With r2SCAN+rVV10, we obtain for the etch step *TiF2 + HF(g) → *TiF2-F + H (on 1 O) (HF splitting its H-F bond) on fluorinated anatase TiO2(101) with terminal F at 5.2 per nm² and bridging F at 5.2 per nm² (in-plane cell area of 1.16 nm²) (remark: charges from the smooth valence density) a partial charge (Bader) on the reacting oxygen at the transition state of -1.23 e, a partial charge (Bader) on the reacting titanium at the transition state of 2.40 e, a partial charge (Bader) on the reacting fluorine at the transition state of -0.70 e and a partial charge (Bader) on the reacting hydrogen at the transition state of 0.69 e.

Calculations on the etch step *HfBr3 + HBr(g) → *HfBr3-Br + H (on 1 O), where Br is shared with Hf and Hf (HBr splitting its H-Br bond; once the site has reacted with 3 HBr) on pristine amorphous HfO2 surface (cell area 1.19 nm²) with r2SCAN+rVV10 (remark: one patch of a glass that a learned potential made; the saddle covers only a later part of the step; the saddle may be that of another motion) yield a QTAIM charge of the reacting O atom in the transition state of -1.25 e, a QTAIM charge of the reacting Hf atom in the transition state of 2.46 e, a QTAIM charge of the reacting Br atom in the transition state of -0.66 e and a QTAIM charge of the reacting H atom in the transition state of 0.62 e.